DFT results

Si$_{38.8}$O$_{28.1}$N$_{33}$ glass
functional: r2SCAN with HSE06's shift
remark: a learned potential made the glass
computed Tauc gap: 4.85 eV
refractive index at 633 nm: 1.818

Al$_{21.8}$Ti$_{10.7}$Zr$_{4.4}$O$_{63}$ glass
functional: r2SCAN with HSE06's shift
remark: a learned potential made the glass
computed Tauc gap: 4.20 eV
refractive index at 633 nm: 1.987

Zr$_{34.8}$Ba$_{3.9}$O$_{36.8}$N$_{24.5}$ glass
functional: r2SCAN with HSE06's shift
remark: a learned potential made the glass
computed Tauc gap: 3.26 eV
refractive index at 633 nm: 2.469

Si$_{33.8}$B$_{6.4}$O$_{24.5}$N$_{35.2}$ glass
functional: r2SCAN with HSE06's shift
remark: a learned potential made the glass
computed Tauc gap: 5.12 eV
refractive index at 633 nm: 1.804

indium-arsenic-antimony-tellurium glass (13 at.% In, 39 at.% As, 17 at.% Sb and 31 at.% Te)
functional: r2SCAN with HSE06's shift
remark: a learned potential made the glass; this method failed a lab check: Tauc gap, between like materials
computed Tauc gap: 0.437 eV

Si$_{20.9}$Ca$_{18.6}$O$_{60.5}$ glass
functional: r2SCAN with HSE06's shift
remark: a learned potential made the glass
computed Tauc gap: 6.40 eV
refractive index at 633 nm: 1.632

La$_{10.9}$Hf$_{10.5}$Zr$_{8.4}$Si$_{5.3}$O$_{64.9}$ glass
functional: r2SCAN with HSE06's shift
remark: a learned potential made the glass
computed Tauc gap: 5.44 eV
refractive index at 633 nm: 2.015

germanium-antimony-selenium-sulfur glass (45 at.% Ge, 8 at.% Sb, 28 at.% Se and 19 at.% S)
functional: r2SCAN with HSE06's shift
remark: a learned potential made the glass; this method failed a lab check: Tauc gap, between like materials
computed Tauc gap: 0.699 eV

Al$_{13.1}$Hf$_{9.2}$Zr$_{7.5}$Si$_{5.7}$O$_{64.5}$ glass
functional: r2SCAN with HSE06's shift
remark: a learned potential made the glass
computed Tauc gap: 5.56 eV
refractive index at 633 nm: 1.885

amorphous Si80Mg20 oxide
functional: r2SCAN with HSE06's shift
remark: a learned potential made the glass
computed Tauc gap: 6.52 eV
refractive index at 633 nm: 1.508

Hf$_{18.2}$Lu$_{18.2}$O$_{63.6}$ glass
functional: r2SCAN with HSE06's shift
remark: a learned potential made the glass
computed Tauc gap: 5.40 eV
refractive index at 633 nm: 2.012

Bi$_{20.7}$Ta$_{6.8}$Ti$_{1.8}$Te$_{6.4}$O$_{64.3}$ glass
functional: r2SCAN with HSE06's shift
remark: a learned potential made the glass
computed Tauc gap: 3.71 eV
refractive index at 633 nm: 2.317

Si$_{11.3}$Zr$_{11.3}$Ti$_{10.7}$O$_{66.7}$ glass
functional: r2SCAN with HSE06's shift
remark: a learned potential made the glass
computed Tauc gap: 4.47 eV
refractive index at 633 nm: 1.974

Hf$_{23.4}$Al$_{14.9}$O$_{46.9}$N$_{14.8}$ glass
functional: r2SCAN with HSE06's shift
remark: a learned potential made the glass
computed Tauc gap: 4.13 eV
refractive index at 633 nm: 2.112

Si$_{36.8}$Zr$_{2.8}$O$_{23}$N$_{37.5}$ glass
functional: r2SCAN with HSE06's shift
remark: a learned potential made the glass
computed Tauc gap: 3.68 eV
refractive index at 633 nm: 1.901

amorphous Si19La11Te70 oxide
functional: r2SCAN with HSE06's shift
remark: a learned potential made the glass
computed Tauc gap: 3.84 eV
refractive index at 633 nm: 2.023

Al$_{17.8}$Ta$_{11}$Y$_{6.8}$O$_{64.4}$ glass
functional: r2SCAN with HSE06's shift
remark: a learned potential made the glass
computed Tauc gap: 5.01 eV
refractive index at 633 nm: 1.915

Al$_{18.6}$Hf$_{17.9}$O$_{63.6}$ glass
functional: r2SCAN with HSE06's shift
remark: a learned potential made the glass
computed Tauc gap: 5.64 eV
refractive index at 633 nm: 1.910

Al$_{15.4}$Si$_{15.4}$Ba$_{7.7}$O$_{61.5}$ glass
functional: r2SCAN with HSE06's shift
remark: a learned potential made the glass
computed Tauc gap: 6.30 eV
refractive index at 633 nm: 1.596

silicon-arsenic-tellurium glass (26 at.% Si, 43 at.% As and 31 at.% Te)
functional: r2SCAN with HSE06's shift
remark: a learned potential made the glass; this method failed a lab check: Tauc gap, between like materials
computed Tauc gap: 1.05 eV

amorphous Hf54Ta32Ti14 oxide
functional: r2SCAN with HSE06's shift
remark: a learned potential made the glass
computed Tauc gap: 4.45 eV
refractive index at 633 nm: 2.138

Si$_{24}$Mg$_{14.1}$O$_{62}$ glass
functional: r2SCAN with HSE06's shift
remark: a learned potential made the glass
computed Tauc gap: 6.15 eV
refractive index at 633 nm: 1.555

amorphous Al68B11Ge11Y10 oxide
functional: r2SCAN with HSE06's shift
remark: a learned potential made the glass
computed Tauc gap: 5.47 eV
refractive index at 633 nm: 1.714

Hf$_{21}$Si$_{12.3}$O$_{66.7}$ glass
functional: r2SCAN with HSE06's shift
remark: a learned potential made the glass
computed Tauc gap: 5.72 eV
refractive index at 633 nm: 1.859

germanium-tellurium-selenium-sulfur glass (50 at.% Ge, 13 at.% Te, 16 at.% Se and 21 at.% S)
functional: r2SCAN with HSE06's shift
remark: a learned potential made the glass; this method failed a lab check: Tauc gap, between like materials
computed Tauc gap: 0.664 eV

Bi$_{20.2}$Nb$_{8.9}$Ti$_{4.6}$Al$_{1.8}$O$_{64.5}$ glass
functional: r2SCAN with HSE06's shift
remark: a learned potential made the glass
computed Tauc gap: 3.57 eV
refractive index at 633 nm: 2.360

amorphous Ge16S44Se29Te11
functional: r2SCAN with HSE06's shift
remark: a learned potential made the glass; this method failed a lab check: Tauc gap, between like materials
computed Tauc gap: 1.68 eV

germanium-antimony-tellurium-sulfur glass (43 at.% Ge, 6 at.% Sb, 23 at.% Te and 28 at.% S)
functional: r2SCAN with HSE06's shift
remark: a learned potential made the glass; this method failed a lab check: Tauc gap, between like materials
computed Tauc gap: 0.672 eV

amorphous Ta17Te83 oxide
functional: r2SCAN with HSE06's shift
remark: a learned potential made the glass
computed Tauc gap: 3.79 eV
refractive index at 633 nm: 2.179

Al$_{25.6}$Si$_{12}$O$_{62.4}$ glass
functional: r2SCAN with HSE06's shift
remark: a learned potential made the glass
computed Tauc gap: 5.93 eV
refractive index at 633 nm: 1.617

germanium-antimony-tellurium-selenium glass (43 at.% Ge, 20 at.% Sb, 19 at.% Te and 18 at.% Se)
functional: r2SCAN with HSE06's shift
remark: a learned potential made the glass; this method failed a lab check: Tauc gap, between like materials
computed Tauc gap: 0.349 eV

In$_{15.4}$Ge$_{7.9}$Sn$_{6.8}$Si$_{5.7}$O$_{64.1}$ glass
functional: r2SCAN with HSE06's shift
remark: a learned potential made the glass
computed Tauc gap: 2.91 eV
refractive index at 633 nm: 1.923